Computed values

Task: estimate the r²SCAN result for TbBiF6 [Fm-3m, #225].
Answer: enthalpy of formation -3.44 eV/atom

Task: estimate the r²SCAN result for MnIrGe [P6_3/mmc, #194].
Answer: V/N 14.7 Å3/atom

Q: What does r²SCAN give for Na3GdO3 [Pm-3m, #221]?
A: The enthalpy of formation is -2.25 eV/atom.

Q: What does GGA-PBE give for UMgOs2 [Fm-3m]?
A: The ρ_calc is 15.16 g/cc, the E_compound − E_competing phases is 161 meV per atom, the cohesive energy is 6.09 eV/atom and the electronic DOS g(EF) is 1.48 per eV per atom.

Task: estimate the HSE result for Na4Cu2Se3 [I4/mmm, #139].
Answer: V/N 22.2 Å3/atom

Task: estimate the HSE result for Sr3GaP3 [Cmce, #64].
Answer: theoretical energy gap 1.38 eV

Task: estimate the r²SCAN result for Os2Si [Fm-3m, #225].
Answer: ρ_calc 15.26 g/cc, E_compound − E_competing phases 467 meV per atom, cohesive energy 6.75 eV/atom and electronic DOS g(EF) 1.08 per eV per atom

Q: What does r2SCANh give for calcite-type cadmium(II) carbonate?
A: The net magnetization is 0.00 μ_B/atom.

Task: estimate the HSE result for BiAuTe2 [Pnma, #62].
Answer: theoretical energy gap 1.01 eV

As measured, LaGaO3 (Pnma) has a density of 7.208 g/cm³ (perovskite, from unit-cell volume).
Q: What does GGA-PBE give for orthorhombic lanthanum gallium oxide?
A: The ρ_calc is 6.97 g/cc, the E_compound − E_competing phases is 33 meV per atom and the cohesive energy is 5.89 eV/atom.

Task: estimate the r2SCAN+rVV10 result for dolomite-type barium titanium borate [R-3, #148].
Answer: ρ_calc 4.24 g/cc, E_compound − E_competing phases 8 meV per atom and cohesive energy 6.78 eV/atom

Q: What does r²SCAN give for CeMnC [P42/mmc]?
A: The enthalpy of formation is -0.22 eV/atom.

Task: estimate the r2SCAN+U result for manganese(IV) fluoride [I-42m, #121] (element: Li).
Answer: average Li intercalation voltage 5.77 V and gravimetric capacity when filled with Li 100 mAh/g

Task: estimate the r²SCAN result for Mn2Co5As [P4/mmm, #123].
Answer: net magnetization 1.92 μ_B/atom

Q: What does r²SCAN give for Ca2PdGe2 [C2/m, #12]?
A: The V/N is 21.8 Å3/atom.

Task: estimate the r²SCAN result for Li4BaTe3 [P4/mmm].
Answer: static relative permittivity 14.7

Task: estimate the r²SCAN result for Y2FeOs3 [R-3m].
Answer: ρ_calc 12.68 g/cc, E_compound − E_competing phases 3 meV per atom, cohesive energy 6.49 eV/atom and electronic DOS g(EF) 0.72 per eV per atom

Q: What does GGA-PBE give for KAg [Pm-3m, #221]?
A: The net magnetization is 0.00 μ_B/atom.

Task: estimate the PBEsol+DMFT at 600 K result for manganese(II) orthovanadate [R-3m, #166] (double counting: following, kelvin: 600).
Answer: share of the density of states projected onto magnetic ions at the poorer gap edge in dynamical mean-field theory (0 if there is no gap or a wide band sets it) 0.0 % and mean persistent Mn moment (DMFT) 4.8 Bohr magnetons

Q: What does r²SCAN give for WB3P5 [P6_3mc, #186] (non-spin-polarized)?
A: The enthalpy of formation is -0.43 eV/atom.

Q: What does r²SCAN give for YCuAs2 [P4/nmm, #129]?
A: The ρ_calc is 6.70 g/cc, the E_compound − E_competing phases is -23 meV per atom, the cohesive energy is 4.37 eV/atom and the electronic DOS g(EF) is 0.21 per eV per atom.

Task: estimate the GGA-PBE result for Ca3BiBO3 [P63/mmc].
Answer: V/N 19.0 Å3/atom

Q: What does r²SCAN give for strontium copper borate [I-42m, #121]?
A: The enthalpy of formation is -2.10 eV/atom.

Task: estimate the r²SCAN result for Cs2SiP2 [Ibam, #72].
Answer: ρ_calc 3.53 g/cc, E_compound − E_competing phases -119 meV per atom and cohesive energy 3.18 eV/atom